{"compound": "orthorhombic Al3Ni5", "space_group": "Cmmm", "system": "0.2 atomic percent excess aluminum, in the setting with a shorter than b", "method": "RPBE + dilute-defect thermodynamics", "remark": "the same calculation in r2SCAN missed its lab check on diffusion in compounds; a lower path may exist", "Q_eff (E_f + Em) for diffusion via Al vacancies, ∥ a, 300 °C [eV]": 3.77, "effective activation energy for diffusion along a via the Al antisite-vacancy pair at 300 °C (formation + migration) [eV]": 2.71, "total effective activation energy along a for diffusion by vacancy pairs (divacancies) at 300 °C, formation plus migration [eV]": 3.68, "total effective diffusion barrier (formation + migration) for Al_i along [100] at 300 °C [eV]": 4.23}